Al$_2$O$_3$(1-102) (α phase, clean surface), surface Al atom (bonded to 5 O, and to O of the adsorbate; 0.2 Å below the adsorbate-free surface's top heavy atom; Al-O 1.78 to 2.03 Å, Al-adsorbate O 1.81 Å) beside reacted acetylacetone (enol) (split into C5H7O2 (on Al) and H (on O)), 0.82 nm⁻² coverage; HSE06 ΔSCF on r2SCAN+rVV10 geometries (remark: its calibration, in a metal, may not carry over; other products may be lower); Al 2p3/2 BE (vs. E$_{vac}$ of the adsorbate-free surface, one-point calibration to experiment) 79.40 eV